Computed values

When the gas-phase reaction Hf(nPr)Cl3 → HfCl3 + nPr is calculated with PBE0-D3(BJ) (remark: not checked against measurements), the bond strength as the dissociation enthalpy at T = 298 K is 297.1 kJ mol⁻¹ and the molar reaction entropy Δ_rS_m at 298 K and 1 bar is 180 J/(mol K).
When the gas-phase reaction GeCl(OH)3 → Ge(OH)3 + Cl is calculated with ωB97M-V//PBE0-D3(BJ), the bond strength as the dissociation enthalpy at T = 298 K is 400.1 kJ mol⁻¹, the reaction free energy at 298 K and 1 bar is 359 kJ mol⁻¹, the reaction free energy at 500 K and 1 bar is 330 kJ mol⁻¹ and the reaction free energy at 700 K and 1 bar is 301 kJ mol⁻¹.
We ran PBE0-D3(BJ) on the gas-phase reaction Ga(SiCl3)Cl2 → GaCl2 + SiCl3 (remark: not checked against measurements) and found that its bond strength as the dissociation enthalpy at T = 298 K is 265.7 kJ mol⁻¹ and its molar reaction entropy Δ_rS_m at 298 K and 1 bar is 169 J/(mol K).
When the gas-phase reaction MgEtCl → MgCl + Et is calculated with CCSD(T)//PBE0-D3(BJ) (remark: not checked against measurements), the bond strength as the dissociation enthalpy at T = 298 K is 238.4 kJ mol⁻¹.
We ran ωB97M(2)//PBE0-D3(BJ) on the gas-phase reaction YCp2(SMe) → YCp2 + SMe (remark: not checked against measurements) and found that its bond strength as the dissociation enthalpy at T = 298 K is 379.2 kJ mol⁻¹.
We ran ωB97M-V//PBE0-D3(BJ) on the gas-phase reaction CuCp(vtms) → CuCp + SiMe3(vinyl) (vtms: vinyltrimethylsilane) (remark: this method missed its lab check; unsure, as CCSD(T) disagrees) and found that its bond strength as the dissociation enthalpy at T = 298 K is 173.9 kJ mol⁻¹, its reaction free energy at 298 K and 1 bar is 123 kJ mol⁻¹, its reaction free energy at 500 K and 1 bar is 86 kJ mol⁻¹ and its reaction free energy at 700 K and 1 bar is 49 kJ mol⁻¹.
We ran PBE0-D3(BJ) on the gas-phase reaction MgCp2(C2H4) → MgCp2 + C2H4 (remark: not checked against measurements; a ligand is only loosely held) and found that its bond strength as the dissociation enthalpy at T = 298 K is 5.9 kJ mol⁻¹ and its molar reaction entropy Δ_rS_m at 298 K and 1 bar is 104 J/(mol K).
When the gas-phase reaction Ru(tBu-amd)2(CO)2 → Ru(tBu-amd)2(CO) + CO (tBu-amd: N,N'-di-tert-butylacetamidinato) is calculated with ωB97M-V//PBE0-D3(BJ) (remark: this method missed its lab check), the bond strength as the dissociation enthalpy at T = 298 K is 166.6 kJ mol⁻¹, the reaction free energy at 298 K and 1 bar is 113 kJ mol⁻¹, the reaction free energy at 500 K and 1 bar is 77 kJ mol⁻¹ and the reaction free energy at 700 K and 1 bar is 42 kJ mol⁻¹.
We ran r2SCAN-D4//PBE0-D3(BJ) on the gas-phase reaction InBr3(py) → InBr3 + pyridine (py: pyridine) (remark: this method missed its lab check) and found that its bond strength as the dissociation enthalpy at T = 298 K is 125.5 kJ mol⁻¹.
We ran PBE0-D3(BJ) on the gas-phase reaction Si(OMe)3(OEt) → Si(OMe)3 + OEt (remark: not checked against measurements) and found that its bond strength as the dissociation enthalpy at T = 298 K is 488.0 kJ mol⁻¹ and its molar reaction entropy Δ_rS_m at 298 K and 1 bar is 198 J/(mol K).
We ran PBE0-D3(BJ) on the gas-phase reaction WO2I2 → WOI2 + O (remark: not checked against measurements) and found that its bond strength as the dissociation enthalpy at T = 298 K is 653.3 kJ mol⁻¹ and its molar reaction entropy Δ_rS_m at 298 K and 1 bar is 158 J/(mol K).
When the gas-phase reaction V(NHtBu)4 → V(NHtBu)3 + NHtBu is calculated with ωB97M-V//PBE0-D3(BJ) (remark: not checked against measurements), the bond strength as the dissociation enthalpy at T = 298 K is 294.8 kJ mol⁻¹, the reaction free energy at 298 K and 1 bar is 230 kJ mol⁻¹, the reaction free energy at 500 K and 1 bar is 185 kJ mol⁻¹ and the reaction free energy at 700 K and 1 bar is 140 kJ mol⁻¹.